Computed values

Al-doped polar orthorhombic Hf0.5Zr0.5O2 (Pca2₁) with Al on 6.25% of cation sites and charge-compensating vacancies on 1.56% of O sites ((111)-oriented film at +1% epitaxial strain, biaxial, one Hf15Zr15Al2O63 special quasirandom structure, uniform switching through the Pbcm phase, oxygen ions passing through the cation planes) was studied in r2SCAN+rVV10 (remark: this method missed its lab check; real films switch at far lower fields), where its intrinsic coercive field from max. dE/dP along the path, forward switching equals 16.9 MV/cm and its intrinsic switching field from the maximum slope of the energy path, backward equals 15.5 MV/cm. 75% Zr-substituted polar orthorhombic HfO2 (Pca21) with layer-by-layer dopant filling of adjacent cation planes normal to a (zero stress, Zr24Hf8O64 supercell, homogeneous polarization switching via the tetragonal phase) was studied in DFT-PBEsol (remark: the same calculation in r2SCAN+rVV10 missed its lab check; real films switch at far lower fields), where its intrinsic coercive field from max. dE/dP along the path, forward switching equals 12.4 MV/cm and its intrinsic switching field from the maximum slope of the energy path, backward equals 12.4 MV/cm. polar orthorhombic (Pca21) ZrO2 with Ge on 6.25% of the cation sites ((111) film at +1% biaxial strain, one quasi-random Zr30Ge2O64 cell, uniform polarization reversal with oxygen crossing the cation planes, through Pbcm) was studied in DFT-r2SCAN (remark: the same calculation in r2SCAN+rVV10 missed its lab check; real films switch at far lower fields), where its intrinsic coercive field from max. dE/dP along the path, forward switching equals 16.8 MV/cm and its intrinsic switching field from the maximum slope of the energy path, backward equals 18.5 MV/cm. Within DFT (LDA), polar orthorhombic (Pca21) Hf0.5Zr0.5O2 with Y on 6.25% of the cation sites and compensating vacancies on 1.56% of the O sites ((111) film at -1% biaxial strain, one quasi-random Hf15Zr15Y2O63 cell, uniform polarization reversal with oxygen crossing the cation planes, through Pbcm) (remark: the same calculation in r2SCAN+rVV10 missed its lab check; real films switch at far lower fields) is found to have an intrinsic coercive field from max. dE/dP along the path, forward switching of 17.6 MV/cm and an intrinsic switching field from the maximum slope of the energy path, backward of 16.5 MV/cm. wurtzite AlN doped with 12.5% B on the cation sites (0 GPa, one Al42B6N48 quasirandom supercell, spatially uniform +P to −P switching through P6_3/mmc) was studied in DFT-PBEsol (remark: the same calculation in r2SCAN+rVV10 missed its lab check; real films switch at far lower fields), where its intrinsic coercive field from max. dE/dP along the path, forward switching equals 30.6 MV/cm and its intrinsic switching field from the maximum slope of the energy path, backward equals 30.5 MV/cm. polar orthorhombic (Pca21) Hf0.5Zr0.5O2 ((111) film at +2% biaxial strain, one quasi-random Hf16Zr16O64 cell, uniform polarization reversal with oxygen crossing the cation planes, through Pbcm) was studied in DFT (LDA) (remark: the same calculation in r2SCAN+rVV10 missed its lab check; real films switch at far lower fields), where its intrinsic coercive field from max. dE/dP along the path, forward switching equals 17.1 MV/cm and its intrinsic switching field from the maximum slope of the energy path, backward equals 17.4 MV/cm. Within DFT-PBEsol, polar orthorhombic (Pca21) HfO2 with Zr on 75% of the cation sites (stress-free, one quasi-random Zr24Hf8O64 cell, uniform polarization reversal with oxygen crossing the cation planes, through Pbcm) (remark: the same calculation in r2SCAN+rVV10 missed its lab check; real films switch at far lower fields) is found to have an intrinsic coercive field from max. dE/dP along the path, forward switching of 15.2 MV/cm and an intrinsic switching field from the maximum slope of the energy path, backward of 15.2 MV/cm. Within r2SCAN+rVV10, o-ZrO2:Ce (Pca2₁, 6.25% of cations) with the dopants filling successive neighbouring cation planes stacked along [010] (Pbcm-mediated uniform switching, O displaced through the metal planes, Zr30Ce2O64 supercell, no external stress) (remark: this method missed its lab check; real films switch at far lower fields) is found to have an intrinsic coercive field from max. dE/dP along the path, forward switching of 13.4 MV/cm and an intrinsic switching field from the maximum slope of the energy path, backward of 13.4 MV/cm. Cd-doped polar orthorhombic ZrO2 (Pca2₁) with Cd on 6.25% of cation sites and charge-compensating vacancies on 3.12% of O sites (0 GPa, one Zr30Cd2O62 quasirandom supercell, spatially uniform +P to −P switching, tetragonal pathway) was studied in r2SCAN+rVV10 (remark: this method missed its lab check; real films switch at far lower fields), where its intrinsic coercive field from max. dE/dP along the path, forward switching equals 7.9 MV/cm and its intrinsic switching field from the maximum slope of the energy path, backward equals 3.4 MV/cm. wurtzite GaN doped with 8.33% In on the cation sites (0 GPa, one Ga44In4N48 quasirandom supercell, spatially uniform +P to −P switching through P6_3/mmc) was studied in DFT-PBEsol (remark: the same calculation in r2SCAN+rVV10 missed its lab check; real films switch at far lower fields), where its intrinsic coercive field from max. dE/dP along the path, forward switching equals 38.0 MV/cm and its intrinsic switching field from the maximum slope of the energy path, backward equals 37.9 MV/cm. Ca-doped polar orthorhombic Hf0.5Zr0.5O2 (Pca2₁) with Ca on 6.25% of cation sites and charge-compensating vacancies on 3.12% of O sites (0 GPa, one Hf15Zr15Ca2O62 quasirandom supercell, spatially uniform +P to −P switching, tetragonal pathway) was studied in DFT (LDA) (remark: the same calculation in r2SCAN+rVV10 missed its lab check; the tetragonal structure is distorted; real films switch at far lower fields), where its intrinsic coercive field from max. dE/dP along the path, forward switching equals 15.7 MV/cm and its intrinsic switching field from the maximum slope of the energy path, backward equals 10.7 MV/cm. wurtzite-type AlN with magnesium substituted on 25% and tantalum on 12.5% of the cation sites (ε = +1% (biaxial), (0001) film, Al30Mg12Ta6N48 SQS supercell, collective wurtzite-to-wurtzite inversion via the layered-hexagonal geometry) was studied in DFT (LDA) (remark: the same calculation in r2SCAN+rVV10 missed its lab check; real films switch at far lower fields), where its intrinsic coercive field from max. dE/dP along the path, forward switching equals 13.4 MV/cm and its intrinsic switching field from the maximum slope of the energy path, backward equals 12.3 MV/cm. Within r2SCAN+rVV10, Al-doped polar orthorhombic HfO2 (Pca2₁) with Al on 6.25% of cation sites and charge-compensating vacancies on 1.56% of O sites (Hf30Al2O63 SQS (one configuration), (111) film strained biaxially by 0%, collective polarization reversal, o-t-o path) (remark: this method missed its lab check; the tetragonal structure is distorted; real films switch at far lower fields) is found to have an intrinsic coercive field from max. dE/dP along the path, forward switching of 11.9 MV/cm and an intrinsic switching field from the maximum slope of the energy path, backward of 7.2 MV/cm. Sc-doped polar orthorhombic Hf0.5Zr0.5O2 (Pca2₁) with Sc on 6.25% of cation sites and charge-compensating vacancies on 1.56% of O sites (Hf15Zr15Sc2O63 SQS (one configuration), (111) film strained biaxially by -3%, collective polarization reversal, o-t-o path) was studied in DFT-PBEsol (remark: the same calculation in r2SCAN+rVV10 missed its lab check; probably an upper bound; real films switch at far lower fields), where its intrinsic coercive field from max. dE/dP along the path, forward switching equals 7.1 MV/cm and its intrinsic switching field from the maximum slope of the energy path, backward equals 7.7 MV/cm. polar orthorhombic (Pca21) ZrO2 with Fe on 18.8% of the cation sites and compensating vacancies on 4.69% of the O sites (stress-free, one quasi-random Zr26Fe6O61 cell, uniform polarization reversal through the tetragonal structure) was studied in DFT-r2SCAN (remark: the same calculation in r2SCAN+rVV10 missed its lab check; includes an atom's hop to another site; probably an upper bound; an electronic state is unsure; real films switch at far lower fields), where its intrinsic coercive field from max. dE/dP along the path, forward switching equals 9.4 MV/cm and its intrinsic switching field from the maximum slope of the energy path, backward equals 16.1 MV/cm. Within DFT (LDA), Co-doped polar orthorhombic ZrO2 (Pca2₁) with Co on 6.25% of cation sites and charge-compensating vacancies on 3.12% of O sites (σ = 0, Zr30Co2O62 SQS (one configuration), homogeneous P reversal through Pbcm, O anions traversing the metal planes) (remark: the same calculation in r2SCAN+rVV10 missed its lab check; real films switch at far lower fields) is found to have an intrinsic coercive field from max. dE/dP along the path, forward switching of 13.2 MV/cm and an intrinsic switching field from the maximum slope of the energy path, backward of 13.2 MV/cm. Within DFT-r2SCAN, polar orthorhombic (Pca21) ZrO2 with Ce on 12.5% of the cation sites (σ = 0, Zr28Ce4O64 SQS (one configuration), homogeneous P reversal through Pbcm, O anions traversing the metal planes) (remark: the same calculation in r2SCAN+rVV10 missed its lab check; real films switch at far lower fields) is found to have an intrinsic coercive field from max. dE/dP along the path, forward switching of 13.5 MV/cm and an intrinsic switching field from the maximum slope of the energy path, backward of 13.4 MV/cm. polar orthorhombic (Pca21) Hf0.5Zr0.5O2 with Ca on 3.12% of the cation sites and compensating vacancies on 1.56% of the O sites ((001) film at +2% biaxial strain, one quasi-random Zr16Hf15CaO63 cell, uniform polarization reversal with oxygen crossing the cation planes, through Pbcm) was studied in DFT-r2SCAN (remark: the same calculation in r2SCAN+rVV10 missed its lab check; real films switch at far lower fields), where its intrinsic coercive field from max. dE/dP along the path, forward switching equals 17.2 MV/cm and its intrinsic switching field from the maximum slope of the energy path, backward equals 17.2 MV/cm. Within r2SCAN+rVV10, substoichiometric polar Pca2_1 Hf0.25Zr0.75O2 with uncompensated oxygen vacancies occupying 3.12% of the O sublattice (0 GPa, one Zr24Hf8O62 quasirandom supercell, spatially uniform +P to −P switching, tetragonal pathway) (remark: this method missed its lab check; real films switch at far lower fields) is found to have an intrinsic coercive field from max. dE/dP along the path, forward switching of 13.0 MV/cm and an intrinsic switching field from the maximum slope of the energy path, backward of 13.0 MV/cm. Within DFT-r2SCAN, polar orthorhombic Hf0.5Zr0.5O2 (space group Pca2_1) with 12.5% of the cations replaced by Lu and 12.5% by Ta (σ = 0, Hf12Zr12Lu4Ta4O64 SQS (one configuration), homogeneous P reversal through Pbcm, O anions traversing the metal planes) (remark: the same calculation in r2SCAN+rVV10 missed its lab check; real films switch at far lower fields) is found to have an intrinsic coercive field from max. dE/dP along the path, forward switching of 17.2 MV/cm and an intrinsic switching field from the maximum slope of the energy path, backward of 17.7 MV/cm. Within DFT (LDA), polar orthorhombic Hf0.5Zr0.5O2 (space group Pca2_1) with 6.25% of the cations replaced by Sc and 6.25% by Ta (no applied stress, Hf14Zr14Sc2Ta2O64 quasirandom supercell (one configuration), homogeneous reversal via polar-spacer layer interchange) (remark: the same calculation in r2SCAN+rVV10 missed its lab check; another path to the same state is lower; real films switch at far lower fields) is found to have an intrinsic coercive field from max. dE/dP along the path, forward switching of 20.4 MV/cm and an intrinsic switching field from the maximum slope of the energy path, backward of 19.9 MV/cm. Within DFT-r2SCAN, polar orthorhombic ZrO2 (space group Pca2_1) with 3.12% of the cations replaced by Ca and 3.12% by Mo (no applied stress, Zr30CaMoO64 quasirandom supercell (one configuration), homogeneous reversal via polar-spacer layer interchange) (remark: the same calculation in r2SCAN+rVV10 missed its lab check; real films switch at far lower fields) is found to have an intrinsic coercive field from max. dE/dP along the path, forward switching of 7.3 MV/cm and an intrinsic switching field from the maximum slope of the energy path, backward of 7.0 MV/cm. Within r2SCAN+rVV10, Sc-doped polar orthorhombic ZrO2 (Pca2₁) with Sc on 6.25% of cation sites and charge-compensating vacancies on 1.56% of O sites ((001)-oriented film at -2% epitaxial strain, biaxial, one Zr30Sc2O63 special quasirandom structure, uniform switching through the Pbcm phase, oxygen ions passing through the cation planes) (remark: this method missed its lab check; real films switch at far lower fields) is found to have an intrinsic coercive field from max. dE/dP along the path, forward switching of 16.8 MV/cm and an intrinsic switching field from the maximum slope of the energy path, backward of 16.3 MV/cm. polar orthorhombic (Pca21) Hf0.5Zr0.5O2 with Gd on 12.5% of the cation sites and Ta on 12.5% of the cation sites (stress-free, one quasi-random Hf12Zr12Gd4Ta4O64 cell, uniform polarization reversal with the polar and spacer layers swapping roles) was studied in r2SCAN+rVV10 (remark: this method missed its lab check; another path to the same state is lower; real films switch at far lower fields), where its intrinsic coercive field from max. dE/dP along the path, forward switching equals 10.7 MV/cm and its intrinsic switching field from the maximum slope of the energy path, backward equals 12.6 MV/cm.